PbZrGeO5 [C2/c] by r2SCAN+SOC -> VB spin splitting 0.00 meV, valence-band spin-splitting coefficient α 0.00 eV Å, conduction-band spin splitting 0.00 meV, spin-splitting coefficient α for conduction electrons 0.00 eV Å